{"compound": "BaClH5O3", "space_group": "P4/nmm, tetragonal", "system": "substitutional Sr impurity at the Ba site (SrBa), 1 out of 4", "method": "r²SCAN+D3(BJ)", "theoretical widest gap in the density of states around E_F [eV]": 5.734, "theoretical HOMO-LUMO energy gap ΔE_HL [eV]": 5.734}
{"compound": "ordered Cd0.5Zn0.5S(110) surface", "space_group": "Pmn21, orthorhombic", "system": "3.4 Å slab", "method": "HSE06 hybrid DFT", "mean distance to the closest neighbouring atom [Å]": 2.309, "z_max − z_min of the slab's atomic positions [Å]": 1.708, "minimum interatomic distance [Å]": 2.259}
{"compound": "radium strontium fluoride RaSr2F6", "space_group": "I4/mmm, tetragonal", "system": "(100) surface plane, 4.2 Å slab", "method": "DFT (PBEsol)", "theoretical minimum vertical band gap [eV]": 5.766}
{"compound": "layered perovskite Nb2O7Sr2", "space_group": "Cmc21, orthorhombic", "method": "DFT-LDA", "remark": "doubtful: it includes the strain energy of another functional's geometry", "ΔE_f [eV atom⁻¹]": -3.41}
{"compound": "Al2NP(110) surface", "space_group": "Pmc21, orthorhombic", "system": "6.0 Å slab", "method": "HSE06 hybrid DFT", "surface energy γ [J/m²]": 0.91}
{"compound": "ordered AgGe0.5Si0.5S2(110) surface", "space_group": "Pmn21, orthorhombic", "system": "10.3 Å slab", "method": "DFT-LDA", "conduction band minimum below the vacuum level [eV]": 3.81}
{"compound": "Hg2MgSeTe2(010) surface", "space_group": "Cm, monoclinic", "system": "9.0 Å slab", "method": "r2SCAN meta-GGA", "surface energy γ [J/m²]": 0.22}
{"compound": "CoPtNi6", "space_group": "P-6m2", "system": "neutral Pt-on-Ni antisite (site 1 of 2), 24-atom cell", "method": "BEEF-vdW", "DOS near E_F (about ±0.4 eV) [states/eV per atom]": 1.447, "spin polarization near E_F [%]": -67.31, "total magnetic moment per cell [μB]": 17.55, "largest atomic spin magnetic moment [μB]": 1.856}
{"compound": "ordered Cd0.6Hg0.4Se0.8Te0.2", "space_group": "P1, triclinic", "system": "substitutional Zn impurity at the Hg site (ZnHg) (next to 2 Se and 2 Te), 1 out of 6", "method": "BEEF-vdW", "theoretical HOMO-LUMO energy gap ΔE_HL [eV]": 0.000}
{"compound": "Ti-Mo-Au compound Ti2MoAu", "space_group": "Fm-3m, cubic", "method": "r2SCAN meta-GGA", "volume per atom [Å3/atom]": 16.0}
{"compound": "calcium magnesium fluoride CaMg3F8", "space_group": "Pm-3m, cubic", "method": "DFT-LDA", "conduction-band effective mass [m0]": 0.50}
{"compound": "nickel bismuth selenide Ni3Bi2Se2", "space_group": "I213, cubic", "system": "substitutional P impurity at the Se site (PSe), 1 out of 8", "method": "r²SCAN+SOC", "remark": "doubtful: it includes the strain energy of another functional's geometry", "energy of substitution [eV]": 0.51}
{"compound": "V-Pd-Au compound VPd2Au", "space_group": "R3m, rhombohedral", "system": "(11-20) surface plane, 4.1 Å slab", "method": "DFT (PBEsol)", "remark": "doubtful", "DOS near E_F (about ±0.2 eV) [states/eV per atom]": 1.016}
{"compound": "Ba-Sr-Pd compound Ba2SrPd", "space_group": "Immm, orthorhombic", "method": "DFT (PBEsol)", "remark": "doubtful", "avg. Fermi velocity v_F [10⁵ m/s]": 2.771}
{"compound": "Mg2Ac4Ni2O11N", "space_group": "P4/mmm", "system": "middle pair", "method": "HSE06 hybrid DFT", "remark": "doubtful: the cell's symmetry or starting geometry may have kept it from a lower structure", "theoretical HOMO-LUMO energy gap ΔE_HL [eV]": 0.339}
{"compound": "ordered In0.5Ga1.5AlN2P", "space_group": "C2, monoclinic", "method": "SevenNet-l3i5 (machine-learned potential)", "ΔE_f [eV atom⁻¹]": -0.36}